## 4H-SiC, As–O defect pair (As$_{Si}$–O$_{i}$), 4H polytype, charge 0, spin 1/2, on the quasi-cubic site of Si, about C1 symmetry, nucleus: C with 4 Si at 1.88 to 1.90 Å, 3.6 Å from the atom with the most spin
HSE06 results
remark: this charge is never the stable one; probably depends on the cell's size
smallest-magnitude principal value of the ¹³C hyperfine tensor: 31.9 MHz
A(¹³C) principal value (second largest in magnitude): 32.3 MHz
A(¹³C) principal value (largest in magnitude): 32.9 MHz
core polarisation term of the ¹³C isotropic HFCC: 0.96 MHz